DFT results

titanium chromium carbide Ti₂Cr₂C₃ (C2/m), (001) face, 14.4 Å film by LDA → magnetic moment per atom 0.00 Bohr magnetons per atom